revTPSS run on Cr3Ni5 [Cmmm] (remark: doubtful) finished: D(E) averaged from about 0.2 eV below to about 0.2 eV above EF = 1.275 states/eV per atom, spin polarization around the Fermi energy = 31.59 %, maximum atom-resolved spin moment = 2.025 μB
DFT (PBEsol) run on intermetallic FeRhAl₂ [P4/mmm] finished: volumetric mass density = 7.191 g/cm^3, average nearest-neighbor distance = 2.493 Å, length of lattice vector a = 2.903 Å, c = 5.827 Å, avg. NN distance at the Rh site (8 neighbors) = 2.569 Å
DFT-LDA run on cadmium sulfide CdS [R3m], +3% strain applied along the [11̄00] axis finished: conduction-band effective mass = 0.12 m_e; vs experiment: unstrained CdS (hexagonal, P63mc): electron mass = 0.21 m_e
MACE-MPA-0+D3(BJ) (machine-learned potential) run on magnesium cadmium zinc oxide Mg₂CdZnO₄ [Pm], -0.8% strain applied along the [100] axis finished: strain energy = 0.268 meV atom⁻¹, applied uniaxial stress (σ > 0 for tension) = -0.817 GPa
DFT (PBEsol) run on calcium lithium germanide CaLiGe [P6₃/mmc] finished: E_f = -0.47 eV atom⁻¹
hybrid DFT (HSE06) run on HgBaAsF [P4/nmm], 4.5 GPa finished: computed bandgap = 0.26 eV
rev-vdW-DF2 run on Tl₃AsSeS₂ [Cm] finished: volume per atom = 27.9 Å³/atom
MACE-MPA-0 (machine-learned potential) run on Au3Sb2 [Ibam] finished: E_f = -0.03 eV atom⁻¹
r2SCAN+D3(BJ) run on hafnium tin selenide HfSn₃Se₈ [P3̄m1] finished: volumetric mass density = 6.175 g/cm^3, average nearest-neighbor distance = 2.691 Å, length of lattice vector a = 7.626 Å, c = 6.228 Å, avg. NN distance at the Hf site (6 neighbors) = 2.687 Å
hybrid DFT (HSE06) run on hafnium gallium oxide Hf₇Ga₂O₆ [C2/m] finished: D(E) averaged from about 0.4 eV below to about 0.4 eV above EF = 0.190 states/eV per atom
PET-OMat-S (machine-learned potential) run on Gd₂S₂Te [P3̄m1] (remark: without LO-TO splitting) finished: maximum zone-center phonon frequency (no LO-TO splitting) = 259 1/cm
TM run on barium scandium carbide Ba₂ScC₄ [I4/mmm] finished: volume per atom = 19.8 Å³/atom
PET-MAD-S 1.6 (machine-learned potential) run on Al₂Ga₂P₃Sb [R3m] finished: E_f = -0.45 eV atom⁻¹
DFT (PBEsol) run on Ba2CuP2 [Cmc21], +4.5% shear strain between [100] and [001] finished: computed bandgap = 0.00 eV
DFT (r2SCAN) run on Mg2GeO4 [I-42d] finished: G_VRH = 40.27 GPa, E_Hill = 106.8 GPa, C11 = 124.5 GPa, C12 = 91.78 GPa, C13 = 84.20 GPa; vs experiment: Mg2GeO4 (spinel, Fd-3m): shear modulus = 110 GPa (single crystal, 298 K)
DFT-LDA run on Li2BeSiTe4 [Ama2] (remark: doubtful: it includes the strain energy of another functional's geometry) finished: relative energy vs. I4̄ ordering = 134.9 meV atom⁻¹